Calculated properties

- FeNiB$_{2}$ (P2$_{1}$/m, monoclinic): MACE-MPA-0 (machine-learned potential) mean atomic volume 7.9 A^3/atom
- Ba$_{2}$ZrTiO$_{6}$ (Fm-3m, cubic): PBEsol mean atomic volume 13.6 A^3/atom
- RuNiAl3 (I4mm), at 2.5 GPa: PET-OMat-S (machine-learned potential) mean atomic volume 13.1 A^3/atom
- NbMoS3Se (P3m1), at 1.5 GPa: GFN1-xTB (tight binding) (remark: doubtful: it relaxed to a cell whose proportions differ from the given one's by over 8%) mean atomic volume 16.9 A^3/atom